First-principles data

| crystal | symmetry | method | result |
|---|---|---|---|
| Li2CdFeCl6 | P1 | HSE06 hybrid DFT | sizes of the largest moments within atomic spheres (Fe) 3.61 μB |
| Ba3GaI2 | C2/m | HSE06 hybrid DFT | sizes of the largest moments within atomic spheres (Ga) 0.30 μB |